Computed values

r²SCAN+rVV10 run on triclinic C15H16ClCuN3O2 [P-1] finished: hole mass (at 10° from c) = 28 m_e, hole mass (at 5° from b) = 33 m_e
DFT (r2SCAN) run on monoclinic Rb3Ba2RhO6 [C2/m] finished: hole mass (at 8° from the normal to the bc plane) = 5.3 m_e, hole mass (along b) = 9.1 m_e, hole mass (at 8° from c) = 11 m_e